Calculated properties

F-terminated Si(110) (one F per surface Si atom), etch step (*Si)(*SiF)2SiF + H2O(g) → (*Si)(*SiF)SiF(OH) + *SiHF (H2O breaking the Si-Si chain bond), 1.25 nm² supercell
functional: transition-state theory on HSE06-D3(BJ)//r2SCAN+rVV10 with a ωB97M-V cluster correction
remark: r2SCAN+rVV10 missed its lab check on barriers
log10 of the reaction rate per free site in s⁻¹ from the gas phase at 1 Torr and 25 °C: -43.0
log10 of the reaction rate per free site in s⁻¹ from the gas phase at 1 Torr and 250 °C: -23.5
log10 of the reaction rate per free site in s⁻¹ from the gas phase at 1 Torr and 600 °C: -12.9
log10 of the rate constant in s⁻¹ for reaction from the adsorbed state at 25 °C: -38.8
log10 of the rate constant in s⁻¹ for reaction from the adsorbed state at 250 °C: -17.0
log10 of the rate constant in s⁻¹ for reaction from the adsorbed state at 600 °C: -5.4

α-cristobalite SiO2(101) with 4.9 single silanols per nm², reaction O-MoCl4* + H2S → O-MoCl3(SH)* + HCl (co-reactant's ligand exchange; following O-H* + MoCl5 → O-MoCl4* + HCl; the grafted Mo is bonded to one O of the surface), 1.63 nm² cell
functional: transition-state theory on HSE06-D3(BJ)//r2SCAN+rVV10
remark: r2SCAN+rVV10 missed its lab check on barriers; the products lie above the transition state
log10 of the reaction rate per free site in s⁻¹ from the gas at 1 Torr and 100 °C: 1.6
log10 of the reaction rate per free site in s⁻¹ from the gas at 1 Torr and 200 °C: 1.6
log10 of the reaction rate per free site in s⁻¹ from the gas at 1 Torr and 300 °C: 1.6
log10 of the reaction rate per free site in s⁻¹ from the gas at 1 Torr and 400 °C: 1.6
log10 of the rate constant in s⁻¹ from the adsorbed state at 100 °C: 4.3
log10 of the rate constant in s⁻¹ from the adsorbed state at 200 °C: 6.1